Simulation summary

1. H2* dissociation to 2 H* on Al3Ti(110) (Al-terminated, 17.1 Al/nm² precoverage), slab area 1.4 × 10⁻¹⁴ cm² per cell: rev-vdW-DF2 (remark: DFT didn't follow the whole path) H-H distance in the transition state (breaking bond) 1.32 Å, magnitude of the transition state's imaginary frequency (rigid slab) 1084 cm-1, net Bader charge on the adsorbate in the transition state -0.97 e, zero-point correction to the forward barrier -0.08 eV